First-principles data

| Formula | Space group | System | Functional | Remark | Result |
|---|---|---|---|---|---|
| clean Mo(110) | - | C atom (bonded to 2 H, C and Ru; one of 2 alike) of intact adsorbed tricarbonyl(2,3-dimethylbutadiene)ruthenium, surface concentration Γ = 0.89 nm⁻² | PBEsol ΔSCF on r2SCAN+rVV10 geometries | its lab check passed, but had no case like this; at best metastable, as a reacted form is lower | carbon 1s electron binding energy below the Fermi level after calibration against a single experimental peak 283.82 eV |
| diamond cubic Si | Fd-3m | Sn on Si's site next to interstitial F, charge 0, spin 1/2, about Cs symmetry, nucleus: Si with 3 Si at 2.33 Å and 1 Sn at 2.51 Å, 2.51 Å from the atom with the most spin | PBEsol on HSE06 geometries | this charge is never the stable one; probably depends on the cell's size | Voronoi atomic spin population ρ 0.036 electrons |
| stepwise complex formation equilibrium [TiF4(H2O)2] + F⁻ ⇌ [TiF5(H2O)]⁻ + H2O in aqueous medium | - | - | PBE0-D3(BJ)/SMD//B3LYP-D4 with 12 explicit outer waters | the same calculation in ωB97M-V/SMD missed its lab check; the method's mean absolute error on like measurements is 2.2 log units | log10 of the stability constant at 25 °C 5.7 |
| A15 V3Sb | - | r2SCAN-relaxed structure | PBEsol | - | specific Sharvin conductance, (001) plane 0.271 ×10¹⁵ S/m²; specific Sharvin conductance, (110) plane 0.280 ×10¹⁵ S/m²; specific Sharvin conductance, (111) plane 0.288 ×10¹⁵ S/m² |
| H–I bond cleavage in adsorbed HI, leaving H* and I*, on RhAl(110) with mixed Al/Rh termination | - | - | harmonic transition-state theory on rev-vdW-DF2 | this method missed its lab check on barriers; the saddle is mainly another motion than the bond's breaking | lg(k_fwd/s⁻¹) at 200 °C 12.2; lg(k_fwd/s⁻¹) at 300 °C 12.2; lg(k_fwd/s⁻¹) at 400 °C 12.2; log10(k_rev/s⁻¹) at 300 °C, per site at unit coverages -3.5; log10 of the reactive uptake coefficient per gas-surface collision at T = 300 °C 0.0 |
| Cl⁻ production by DEA to gas-phase PbCl3 with PbCl2 as the neutral fragment | - | - | PBE0-D3(BJ)//ωB97X-D3(BJ) | not checked against measurements | thermochemical threshold Eth(0 K) -2.34 eV |
| insertion reaction BBr3 + SiH2 → BBr2SiH2Br in the gas phase | - | - | ωB97M-V//ωB97X-D3(BJ) | - | ΔrH(298 K) -232.4 kJ/mol; ΔGr at 1 bar and 100 °C -178.5 kJ/mol; ΔGr at 1 bar and 200 °C -163.3 kJ/mol; ΔGr at 1 bar and 300 °C -148.1 kJ/mol; ΔGr at 1 bar and 400 °C -133.0 kJ/mol |
| gas-phase dissociative ionization e⁻ + Ir(allyl)(CO) → Ir(CO)⁺ + allyl + 2 e⁻ | - | - | PBE0-D3(BJ)//ωB97X-D3(BJ) | not checked against measurements | thermochemical threshold Eth(0 K) 11.52 eV |